La3AsS3 (Cc) was studied in HSE, where its calculated bandgap equals 1.73 eV.
P₂Pd₂Y (I4/mmm, no. 139) was studied in r2SCAN+rVV10, where its calculated bandgap equals 0.00 eV.